We ran rev-vdW-DF2 on Al3B5N8 in Pmm2 (at 3 GPa) and found that its CBM effective mass is 0.71 m_0.
We ran PET-OMAD-S (machine-learned potential) on PdPt₃Ge₂Si₂ in Pm (-0.8% uniaxial deformation along [100]) and found that its volume is 15.4 Å³/atom.
When Mo₂S₃Se in C2/m (+1.6% (100) biaxial strain) is calculated with PBE+D3(BJ) (remark: doubtful), the CBM effective mass is 0.66 m_0.
When CdPb₃Se₄ in C2/m (+1.5% (100) biaxial strain) is calculated with PBE (remark: doubtful), the harmonic average of the effective mass of holes over crystal directions is 0.241 m_0.
When ZrMoMnOs in I-4m2 is calculated with LDA, the density of electronic states g(E) within roughly 0.4 eV on either side of the Fermi level is 0.980 states/eV per atom and the largest atomic spin magnetic moment is 0.819 Bohr magnetons.
When L12 InAg₃ (-0.8% (111) biaxial strain) is calculated with WC (remark: doubtful), the density of electronic states g(E) within roughly 0.2 eV on either side of the Fermi level is 0.316 states/eV per atom.
When Si5C3 in Pm (-1% uniaxial strain along [100]) is calculated with PET-MAD-S 1.6 (machine-learned potential), the volume is 12.5 Å³/atom.
When vacancy-ordered double perovskite potassium hexabromoplatinate(IV) in Fm3̄m (-1.5% (001) biaxial strain) is calculated with LDA (remark: doubtful), the ε(0) is 10.0.